* Ba2LaZn6 (P6/mmm): r2SCAN barium 5p occupation number per atom 6.0, DOS-weighted average of E − E_F over occupied Ba 5p states -13.74 eV, lanthanum 5d occupation number per atom 2.7, DOS-weighted average of E − E_F over occupied La 5d states -1.74 eV, lanthanum 4f occupation number per atom 0.2, DOS-weighted average of E − E_F over occupied La 4f states -1.06 eV
* PtPd2La (P4/mmm): r2SCAN N(E_F) including spin-orbit coupling 0.31 per eV per atom
* Au2RhMn (P4/mmm): r2SCAN Mn 3d PDOS at E_F (states/eV/Mn atom) 0.17, Rh 4d PDOS at E_F (states/eV/Rh atom) 1.20, Au 5d PDOS at E_F (states/eV/Au atom) 0.16
* PtCuSbO6 (P-31c): r2SCAN Cu spin moment magnitude (with SOC) 0.87 μB, Pt spin moment magnitude (with SOC) 0.17 μB, total spin magnetic moment with spin-orbit coupling 1.93 μB per formula unit
* Y2Cu5Al5 (Pmmm): r2SCAN formation energy -0.48 eV per atom
* K2CuBr3 (Pnma): r²SCAN+rVV10 potassium 3p occupation number per atom 6.0, occupied K 3p band center relative to the valence band maximum -13.57 eV, copper 3d occupation number per atom 9.9, occupied Cu 3d band center relative to the valence band maximum -0.65 eV, bromine 4p occupation number per atom 5.7, occupied Br 4p band center relative to the valence band maximum -3.13 eV
* PdSr3Ba (Cmc2_1): r²SCAN+rVV10 unsigned quadrupole coupling constant (QCC) of Pd 58.1 MHz, highest Pd NQR frequency 17.0 MHz
* C6H8Cl8N4Pt (Pnnm): r²SCAN+rVV10 m_h* (∥ c) 2.3 mₑ, hole effective mass along the a axis 30 mₑ
* Mg2KCs2F7 (I4/mmm): r2SCAN energy spacing of the two uppermost valence bands 0.00 eV
* Rb2AsF6 (Fm-3m): r2SCAN energy above hull (E_hull) 102 meV per atom, crystal binding energy relative to isolated atoms 3.66 eV per atom, mass per unit volume 3.76 g/cc
* GaPt4Sr2Ge3 (P-4m2): r2SCAN platinum 5d occupation number per atom 9.1, DOS-weighted average of E − E_F over occupied Pt 5d states -3.68 eV, gallium 4s occupation number per atom 1.3, DOS-weighted average of E − E_F over occupied Ga 4s states -6.55 eV, gallium 4p occupation number per atom 2.2, DOS-weighted average of E − E_F over occupied Ga 4p states -3.39 eV
* NpTlS2F (P2_1/m): r²SCAN+rVV10 b-axis hole effective mass 2.1 mₑ, hole effective mass at 2° from the c axis 3.3 mₑ, hole effective mass at 2° from the a* axis 18 mₑ
* IrTlRbF6 (P-31c): r²SCAN shifted to the HSE06 gap theoretical absorption onset energy minus bandgap 0.04 eV, photon energy at which the direct absorption coefficient reaches 10 μm⁻¹ 3.24 eV, linear absorption coefficient (direct transitions, 589 nm) 0.00 per μm, ideal PCE at 0.5 μm absorber thickness (direct transitions only) 6.9 %
* AuPt2Y (I4/mmm): r2SCAN (remark: metallic, and in good metals electrons carry most of the heat) B/G ratio 2.55, longitudinal acoustic velocity 3.95 km/s, S-wave velocity V_S 2.00 km/s, average sound velocity 2.24 km/s, θ_Debye 255 K, minimal lattice thermal conductivity (k_min) 0.64 W/mK
* Zn3Pd2Ca3 (Cmcm): r2SCAN CIE L* 85, a* coordinate in CIELAB color space -1, CIELAB yellow-blue coordinate b* 5, chroma (C*_ab) 5
* Au3CuLa2Si4 (P-4m2): r2SCAN worst-axis resistivity scaling figure of merit ρ_0 × λ 34.0 ×10⁻¹⁶ Ω m²